a-SnO2–SiO2–ZnO (62 mol% SnO2, 26 mol% SiO2, 12 mol% ZnO) was studied in r2SCAN meta-GGA (remark: a learned potential made the glass), where its static dielectric constant equals 12.0.
Within r2SCAN meta-GGA, amorphous Al79Si21 oxide (remark: a learned potential made the glass) is found to have a static dielectric constant of 7.71.
a-HfO2–ZrO2–Y2O3–TiO2 (38.2 mol% HfO2, 37.1 mol% ZrO2, 12.4 mol% Y2O3, 12.4 mol% TiO2) was studied in r2SCAN meta-GGA (remark: a learned potential made the glass), where its static dielectric constant equals 21.1.
Within r2SCAN meta-GGA, a-SiO2–Al2O3–CaO (64 mol% SiO2, 16.3 mol% Al2O3, 19.8 mol% CaO) (remark: a learned potential made the glass) is found to have a static dielectric constant of 6.54.
Within r2SCAN meta-GGA, a-Zr0.67Al0.33O0.75N0.72 (remark: a learned potential made the glass) is found to have a static dielectric constant of 23.0.
amorphous La oxynitride with 13% N was studied in r2SCAN meta-GGA (remark: a learned potential made the glass), where its static dielectric constant equals 27.2.
Within r2SCAN meta-GGA, amorphous Sn49Zn37W14 oxide (remark: a learned potential made the glass) is found to have a static dielectric constant of 14.6.
Within r2SCAN meta-GGA, a-B2O3–MgO–SiO2 (42.9 mol% B2O3, 31.4 mol% MgO, 25.7 mol% SiO2) (remark: a learned potential made the glass) is found to have a static dielectric constant of 4.71.
Within r2SCAN meta-GGA, a-Ge50Si14Te15Se21 (at.%) (remark: a learned potential made the glass) is found to have a static dielectric constant of 18.7.
amorphous Si70Ca30 oxynitride with 34% N was studied in r2SCAN meta-GGA (remark: a learned potential made the glass), where its static dielectric constant equals 8.73.
a-ZnO–In2O3–SnO2 (51.5 mol% ZnO, 19.8 mol% In2O3, 28.7 mol% SnO2) was studied in r2SCAN meta-GGA (remark: a learned potential made the glass), where its static dielectric constant equals 15.2.
a-H22Si78 (mass density 2.096 g cm⁻³) was studied in r2SCAN meta-GGA (remark: a learned potential made the glass), where its static dielectric constant equals 13.5.